Simulation summary

| Crystal | Symmetry | Functional | Magnetic moment per atom [Bohr magnetons per atom] |
|---|---|---|---|
| orthorhombic BaCeO$_3$ (barium cerate) | Imma | DFT (r2SCAN) | 0.0 |
| rhombohedral Sc$_3$Co$_4$Al | R-3m | DFT (r2SCAN) | 0.0 |
| InAlF4 | P3221 | DFT (PBE) | 0.0 |
| orthorhombic RbNa$_2$VO$_4$ | Pmn2$_1$ | DFT (r2SCAN) | 0.0 |
| CsCuBr2 | I-42d | DFT (r2SCAN) | 0.0 |
| cubic Y$_3$SbSe$_3$ | Pm-3m | DFT (r2SCAN) | 0.0 |
| Cs2SbCl6 | C2/m | DFT (r2SCAN) | 0.0 |
| tetragonal CsCuF$_4$ | P4/nmm | DFT (r2SCAN) | 0.0 |
| cubic SrLaCu$_4$ | F-43m | DFT (PBEsol) | 0.0 |
| tetragonal ZnTiN$_2$ (zinc titanium nitride) | I-42d | DFT (r2SCAN) | 0.0 |
| monoclinic KVO$_2$(OH) | Pm | r2SCAN+rVV10 | 0.0 |
| cubic perovskite potassium vanadium trifluoride | - | r2SCAN+rVV10 | 0.0 |